Calculations on Ga-site Al (site 1 of 3) in orthorhombic Zr3Ga5 [Cmcm] (on 1 of 20 sublattice sites) with DFT (PBEsol) yield a substitution energy E_sub of 0.23 eV. Calculations on a neutral vacancy on the W sublattice in tetragonal Ta2W2Ru [I4/mmm] (25-atom host supercell, chemical potentials taken from the elemental phases) with DFT-LDA (remark: doubtful: it includes the strain energy of another functional's geometry) yield a defect formation energy of 3.57 eV. Calculations on the (11-20) surface of Ti4CuAl3 [R3m] (7.1 Å film) with optB88-vdW yield a DOS near EF (about ±0.2 eV) of 1.030 states/eV per atom. Calculations on N-site Se in delta′-dititanium nitride (on 1 of 10 sublattice sites) with r2SCAN meta-GGA yield a substitution energy E_sub of 4.94 eV.